Simulation summary

With HSE12, we obtain for Cd₄SSeTe₂ in P3m1, no. 156 a theoretical band gap of 1.26 eV.
Calculations on Ge4AsP3 in I4mm (at 3 GPa) with MACE-MPA-0 (machine-learned potential) (remark: without LO-TO splitting) yield a highest zone-center phonon frequency of 305 cm⁻¹.
Calculations on Ni₂AuSn₂ in P3m1, no. 156 with DFT (r2SCAN) (remark: without LO-TO splitting) yield a highest zone-center phonon frequency of 237 cm⁻¹.
With PBEsol+D3(BJ), we obtain for Sr₂MgB₂O₆ in C2/m, no. 12 (remark: doubtful: it includes the strain energy of another functional's geometry) a formation energy of -2.98 eV per atom.
Calculations on Ta₂NbV₃Mn₆ in Cmmm, no. 65 with HSE12 yield a volume of 12.8 Å³ per atom.
Calculations on Ba₄SnGe₃O₁₂ in P1, no. 1 with r2SCAN+D3(BJ)-ATM (remark: doubtful: it includes the strain energy of another functional's geometry) yield an energy of mixing from BaGeO3 and BaSnO3 in the P212121 structure of 15.72 meV/atom.
Calculations on BaSrIn4O8 in Pm with DFT (PBEsol) yield a bulk modulus of 108 GPa.
Calculations on SnPbGe3Si3 in Pm (+2% biaxial strain in the (001) plane) with hybrid DFT (HSE06) yield a density of states within about 0.2 eV of the Fermi level of 0.022 states/eV per atom, an energy relative to the unstrained cell of 9.120 meV/atom and a mean in-plane stress, positive in tension of 2.845 GPa.
Calculations on CaMg₂Se₃ in Immm, no. 71 (same cell size and shape as CaMg₂S₃) with evGW0@r2SCAN yield a theoretical smallest direct gap of 4.469 eV.
With hybrid DFT (HSE06), we obtain for AgCu₃Al₄ in Cmmm, no. 65 a formation energy of -0.11 eV per atom.
Calculations on CIN in R3m, no. 160 (at 2 GPa) with rVV10 yield a lowest optical phonon at the zone centre (negative if imaginary) of 162.7 cm⁻¹.
Calculations on silicon carbide in P3m1, no. 156 (+1.5% uniaxial deformation along [11-20]) with DFT (PBEsol) yield a lowest optical phonon at the zone centre (negative if imaginary) of 161.7 cm⁻¹.